Calculated properties

The reaction PCl3(g) → PCl2* + Cl* (dissociative adsorption) at two bonded surface atoms (bare Si and bare Si) on hydrogen-passivated silicon (110) surface outside the reaction site (surface cell area 1.25 nm²) was studied in HSE06-D3(BJ)//r²SCAN+rVV10 with a ωB97M-V cluster correction (remark: not checked against measurements), where its adsorption energy prior to reaction, negative for binding equals -0.63 eV and its overall reaction energy, from the separated reactants to the product equals -3.21 eV.
Within RPBE//r²SCAN+rVV10, the etch step (*O)SiF3 + HCl(g) → *OH + SiClF3(g) (HCl breaking the last Si-O back bond; once the site has reacted with 1 HF) on amorphous SiO2 surface with 4.1 fluorine atoms per square nanometer (Si center with bond distances of 1.56, 1.57 and 1.57 Å to F and 1.61 Å to O before reaction, 1.61 Å bond cleaved, 1.45 nm² simulation cell) (remark: not checked against measurements; one patch of a glass that a learned potential made; one site of one small amorphous model; the surface is metastable, as it has a lower form) is found to have a pre-reaction adsorption energy (negative = favorable) of 0.02 eV, a reaction energy from separated reactants to separated products of -0.15 eV, an energy of the adsorbed products relative to the separated reactants of 0.04 eV and a desorption energy E_des of the volatile product of -0.19 eV.
The reaction Si2H6(g) → SiH3* + SiH3* (dissociative adsorption; the two halves go to the two atoms of one dimer) at whichever two nearby dimer atoms give the lowest path (bare Si and bare Si) on clean Ge(001)-2×1, with its top layer of Si (2.56 nm² cell) was studied in HSE06-D3(BJ)//r²SCAN+rVV10 (remark: not checked against measurements), where its adsorption energy prior to reaction, negative for binding equals -0.79 eV and its overall reaction energy, from the separated reactants to the product equals -2.73 eV.
The reaction SiCl2(g) + CH3* → CH2(SiHCl2)* (insertion in a surface bond) at a surface Si atom on otherwise H-covered 4H-SiC(0001) (H* on an Si next to the site, 0.98 nm² cell) was studied in ωB97M-V//r²SCAN+rVV10 (remark: not checked against measurements), where its adsorption energy prior to reaction, negative for binding equals -0.36 eV and its overall reaction energy, from the separated reactants to the product equals -1.49 eV.